Relaxed structures from a DFT study of the aqueous oxidation of the Ge-Ge bond of GeH3-GeH3 (a cluster model of germanium) by H2O2 with NH3; 3 further explicit waters, its parts already together, one-step oxidation

They can include metastable forms and fragments. Learned potentials proposed many of the starting structures.

The reactants' complex (2 Ge, 17 H, 1 N and 5 O atoms, singlet), relaxed in B3LYP-D4 in a continuum of water:
25
pbc="F F F"
Ge 0.695 -0.746 2.082
Ge 1.092 1.655 2.077
O -0.167 0.935 -1.922
O -0.34 -0.146 -2.861
N 2.394 0.674 -1.289
O -2.207 1.064 -0.1
O -3.039 -1.52 0.079
O -0.793 -2.276 -1.284
H 1.279 -1.408 0.816
H 1.375 -1.392 3.308
H -0.811 -1.059 2.145
H 0.333 2.348 0.93
H 0.622 2.273 3.41
H 2.597 1.952 1.911
H 0.831 0.856 -1.657
H -0.515 -0.934 -2.271
H 2.98 0.531 -2.114
H 2.528 -0.138 -0.681
H 2.775 1.481 -0.79
H -1.442 1.014 -0.726
H -1.82 1.371 0.734
H -3.842 -1.611 -0.456
H -2.813 -0.554 0.047
H -1.621 -2.074 -0.777
H -0.093 -2.296 -0.613

The products' complex (2 Ge, 17 H, 1 N and 5 O atoms, singlet), relaxed in B3LYP-D4 in a continuum of water:
25
pbc="F F F"
Ge 0.795 1.343 -1.943
Ge 0.528 3.163 0.732
O 1.364 -0.544 1.289
O 0.356 1.594 -0.187
N -1.265 -2.232 -1.21
O -0.968 -1.235 2.514
O -2.075 0.386 0.483
O 1.408 -2.419 -0.724
H 2.203 0.73 -1.961
H 0.753 2.724 -2.619
H -0.27 0.384 -2.488
H 0.099 2.802 2.159
H -0.407 4.186 0.068
H 2.002 3.592 0.644
H 1.448 -1.246 0.597
H 1.039 0.241 0.791
H -1.615 -1.387 -0.746
H -1.494 -2.143 -2.203
H -1.814 -3.018 -0.853
H -0.072 -1.007 2.149
H -0.983 -0.853 3.404
H 1.594 -3.323 -0.429
H -1.243 0.835 0.212
H 0.414 -2.402 -0.923
H -1.798 -0.17 1.244

An intermediate (2 Ge, 17 H, 1 N and 5 O atoms, singlet), relaxed in B3LYP-D4 in a continuum of water:
25
pbc="F F F"
Ge -0.436 1.308 2.804
Ge -2.369 1.774 -1.391
O 0.458 1.39 0.247
O 0.09 0.415 1.254
N 2.383 -1.173 0.874
O -1.004 -1.884 0.167
O 2.468 -0.933 -1.901
O -0.22 -0.988 -2.327
H -1.662 2.139 2.415
H -0.733 0.123 3.729
H 0.771 2.154 3.221
H -3.461 2.163 -0.294
H -3.312 0.758 -2.181
H -2.662 3.022 -2.342
H -0.383 1.453 -0.324
H 1.55 -0.61 1.155
H 2.26 -2.144 1.178
H 2.479 -1.136 -0.174
H 3.225 -0.789 1.315
H -0.72 -1.046 0.599
H -1.97 -1.889 0.241
H 2.859 -1.669 -2.394
H 1.5 -0.953 -2.123
H -0.577 -0.081 -2.26
H -0.533 -1.406 -1.488

A reactant or product on its own (11 H, 1 N and 5 O atoms, singlet), relaxed in B3LYP-D4 in a continuum of water:
17
pbc="F F F"
N -0.451 0.989 -1.81
O 0.016 -1.475 1.189
O 0.623 1.023 2.019
O -2.032 -1.128 -0.601
O 1.669 0.917 -0.367
O 2.039 -0.488 -0.555
H 0.497 0.998 -1.183
H -0.237 0.771 -2.787
H -0.906 1.906 -1.778
H 0.106 -2.201 1.825
H 0.171 -0.636 1.696
H 1.323 1.116 2.682
H 1.093 1.045 1.118
H -1.371 -1.307 0.11
H -2.83 -0.836 -0.136
H -1.106 0.273 -1.438
H 1.395 -0.967 0.013
